Computed values

With r²SCAN+D3(BJ), we obtain for La2 Mg1 Te4 (space group R-3m) an elastic constant C13 of 14.21 GPa, an elastic constant C33 of 37.77 GPa, an elastic constant C44 of 8.01 GPa and a Poisson's ratio (Hill average) of 0.297.
Calculations on Cu4 Eu1 P3 (space group P4/mmm) with HSE06 yield an elastic constant C13 of 69.17 GPa, an elastic constant C33 of 169.2 GPa, an elastic constant C44 of 69.64 GPa, a largest spin moment on one atom of 6.900 μB, a Poisson's ratio (Hill average) of 0.254 and a longitudinal speed of sound in a polycrystal of 5.117 km/s.
With HSE06, we obtain for In1 Te2 (space group P-3m1) an elastic constant C13 of 36.88 GPa, an elastic constant C33 of 69.36 GPa, an elastic constant C44 of 7.15 GPa, a Poisson's ratio (Hill average) of 0.380, a longitudinal speed of sound in a polycrystal of 3.145 km/s and a transverse speed of sound in a polycrystal of 1.386 km/s.
Calculations on Cl1 O4 Sb2 Sc1 (space group P4/mmm) with r2SCAN yield an elastic constant C13 of 37.89 GPa, an elastic constant C33 of 103.3 GPa, an elastic constant C44 of 33.75 GPa, a Poisson's ratio (Hill average) of 0.261, a longitudinal speed of sound in a polycrystal of 5.453 km/s and a transverse speed of sound in a polycrystal of 3.103 km/s.
With PBEsol, we obtain for Lu2 Mn2 O3 Se2 (space group I4/mmm) (remark: not the ground state) an elastic constant C13 of 49.37 GPa, an elastic constant C33 of 105.0 GPa, an elastic constant C44 of 19.91 GPa, a largest spin moment on one atom of 2.970 μB, a Poisson's ratio (Hill average) of 0.317 and a longitudinal speed of sound in a polycrystal of 4.146 km/s.
With PBEsol, we obtain for Np1 Sb1 Te1 (space group P4/nmm) an elastic constant C13 of 35.48 GPa, an elastic constant C33 of 107.3 GPa, an elastic constant C44 of 38.23 GPa, a largest spin moment on one atom of 3.594 μB, a Poisson's ratio (Hill average) of 0.273 and a longitudinal speed of sound in a polycrystal of 3.443 km/s.
Calculations on Sc2Al2GaN5 (space group R-3m) with PBEsol yield an elastic constant C13 of 95.39 GPa, an elastic constant C33 of 503.3 GPa, an elastic constant C44 of 121.2 GPa, a Poisson's ratio (Hill average) of 0.243, a longitudinal speed of sound in a polycrystal of 9.333 km/s and a transverse speed of sound in a polycrystal of 5.438 km/s.
With HSE06, we obtain for C1 Y2 (space group R-3m) an elastic constant C13 of 25.05 GPa, an elastic constant C33 of 117.6 GPa, an elastic constant C44 of 18.65 GPa, a Poisson's ratio (Hill average) of 0.274, a longitudinal speed of sound in a polycrystal of 5.092 km/s and a transverse speed of sound in a polycrystal of 2.842 km/s.